formula, system, theory, remark, "ΔE_seg (bulk Ru substitutional reference, negative = exothermic segregation) [eV]"
Mg at the symmetric [1-210] tilt grain boundary with (10-12) boundary plane in hcp Ru, "replacing the most tightly squeezed ruthenium atom, one solute atom for every 0.69 nm²", r2SCAN meta-GGA, this method missed its lab check, -0.29